Formula & System & Method & Remark & d$_{min}$(La–As), q = 0 [Å] & off-centre displacement of the La atom at charge 0 [Å] \\
\hline
luzonite-type Ga$_{0.75}$Al$_{0.25}$As & La$_{Al}$ center, ordered alloy & hybrid DFT (HSE06) & this charge state isn't settled & 2.78 & 1.07 \\